F6 Ra1 Sr2 in I4/mmm, neutral H in an interstitial position (H_i), 36-atom cell, from the pure elements by GGA-PBEsol -> defect formation enthalpy ΔHf 2.29 eV
Ca4 Ge1 Se5 in I4, neutral F in an interstitial position (F_i), 30-atom cell, from the pure elements by SevenNet-l3i5 (machine-learned potential) -> defect formation enthalpy ΔHf -2.81 eV
Cu1 F6 Li1 Sr1 in P312, neutral F-site vacancy (V_F), 27-atom cell, from the pure elements by SevenNet-l3i5+D3(BJ) (machine-learned potential) -> defect formation enthalpy ΔHf 1.75 eV
CsKNiC4N4 in C2/c, neutral K vacancy, 44-atom cell, from the pure elements by r²SCAN+rVV10 (remark: doubtful: it includes the strain energy of another functional's geometry) -> defect formation enthalpy ΔHf 4.98 eV
Al1 Cu2 In1 O4 in Pmma, neutral Al-site vacancy (V_Al), 32-atom cell, from the pure elements by GGA-PBEsol -> defect formation enthalpy ΔHf 9.25 eV
Fe1 Ni6 Pd1 in P-6m2, neutral antisite Fe on the Ni sublattice (Fe_Ni) (site 1 of 2), 24-atom cell, from the pure elements by PET-OMat-S (machine-learned potential) -> defect formation enthalpy ΔHf -0.16 eV
ordered Si0.5Ge0.5 in Imm2, neutral antisite Si on the Ge sublattice (Si_Ge) (next to 3 Ge and 1 Si), 32-atom cell, Si-rich by r²SCAN -> defect formation enthalpy ΔHf 0.03 eV
Cd1 Hg3 Se2 Te2 in R3m, neutral Hg-site vacancy (V_Hg) (next to 1 Se and 3 Te), 32-atom cell, from the pure elements by WC (remark: doubtful: it includes the strain energy of another functional's geometry) -> defect formation enthalpy ΔHf 1.35 eV
Ac1 I1 Pt1, neutral Pt-site vacancy (V_Pt) in a sheet, 24-atom cell, from the pure elements by GAM (remark: doubtful: it includes the strain energy of another functional's geometry) -> defect formation enthalpy ΔHf 0.35 eV
Cu3 Ga1 Ge4 La2 in P-4m2, neutral antisite Cu on the Ge sublattice (Cu_Ge) (site 1 of 3), 30-atom cell, from the pure elements by BEEF-vdW (remark: doubtful: it includes the strain energy of another functional's geometry) -> defect formation enthalpy ΔHf 0.40 eV
As3 Ga8 P2 Sb3 in Pm, neutral antisite Ga on the P sublattice (Ga_P) (site 1 of 2), 32-atom cell, from the pure elements by SOGGA11 (remark: doubtful: it includes the strain energy of another functional's geometry) -> defect formation enthalpy ΔHf 1.21 eV
CrAl8 in I4/mmm, neutral Al vacancy (next to 10 Al and 2 Cr), 27-atom cell, Cr-rich by MACE-MPA-0 (machine-learned potential) -> defect formation enthalpy ΔHf 0.64 eV
TaNbRu4Co2 in Pmm2, neutral Ru vacancy (site 3 of 4), 32-atom cell, from the pure elements by r²SCAN -> defect formation enthalpy ΔHf 2.43 eV
BaCaZn2Ga2 in P-3m1, neutral Ba vacancy, 24-atom cell, from the pure elements by HSE (remark: doubtful: it includes the strain energy of another functional's geometry) -> defect formation enthalpy ΔHf 2.80 eV
Al2 Cu5 V1 in Pmmm, neutral vanadium-site vacancy (v_V), 32-atom cell, from the pure elements by PET-OMat-S (machine-learned potential) -> defect formation enthalpy ΔHf 0.27 eV
Ni2 Si4 Zr3 in C2/m, neutral Si-site vacancy (V_Si) (3-fold site), 27-atom cell, from the pure elements by GGA-PBEsol -> defect formation enthalpy ΔHf 2.54 eV